Computed values

ZnGeS3 (R-3); HSE06; V/N: 20.7 Å³ per atom
CoNi2In3 (P4/mmm); SevenNet-0 (machine-learned potential); V/N: 15.5 Å³ per atom